First-principles data

| crystal | symmetry | case | method | remark | result |
|---|---|---|---|---|---|
| LaLu₃S₈ | P1 | - | AM05 | doubtful: it includes the strain energy of another functional's geometry | heat of formation -1.63 eV per atom |
| MgSiAs₂ | Pna2₁ | - | LDA | - | average volume per atom 23.0 Å3/atom |
| Sc₄HfTiIn₆ | I4/mmm | - | HISS | - | mean density of states in a window of roughly ±0.4 eV centred on E_F 0.316 states/eV per atom; spin polarization near E_F 25.04 %; maximum local spin moment 0.591 Bohr magnetons |
| PbRuF₆ | R3̄ | - | r2SCAN | doubtful: the run may have ended in a false, metastable or unconverged electronic or spin state | mean density of states in a window of roughly ±0.2 eV centred on E_F 0.615 states/eV per atom; spin polarization near E_F -100 % |
| Sc₂TiB₆ | P6/mmm | - | HSE06 | - | mean density of states in a window of roughly ±0.2 eV centred on E_F 0.214 states/eV per atom |
| Hg₃S₂Se | C2/c | on the lattice of Pb3S2Se | r2SCAN | - | lowest optical-branch frequency at the BZ center (negative for an imaginary mode) -32.59 1/cm |
| MnPtS₄ | P1̄ | - | LDA | - | maximum local spin moment 2.886 Bohr magnetons |
| Mo₂Au | Fmmm | - | PBEsol | - | calculated energy band gap 0.00 eV |
| Ti₄RhAg | P4/mmm | - | WC | - | mean density of states in a window of roughly ±0.2 eV centred on E_F 0.593 states/eV per atom |
| YAlSn | P6̄m2 | - | HSE06 | - | average volume per atom 23.7 Å3/atom |
| Ti2AgAu5 | Cmmm | - | HSE06 | - | average volume per atom 16.9 Å3/atom |
| WMo2Pt | P42/mmc | on the lattice of TiMo2Pt | HSE06 | - | calculated energy band gap 0.00 eV |
| MnFeAl₂ | P4/mmm | +2% biaxial strain in the (100) plane | r2SCAN | - | average volume per atom 12.8 Å3/atom |
| SnMoO4 | I41md | - | SCAN | not the ground state | magnetization M 0.33 Bohr magnetons per atom |
| Na₂HgBr₃Cl | Amm2 | - | PBEsol | - | heat of formation -1.24 eV per atom |
| CdSb₂ | P4₃2₁2 | - | r2SCAN+D3(BJ) | - | lowest optical-branch frequency at the BZ center (negative for an imaginary mode) 21.54 1/cm |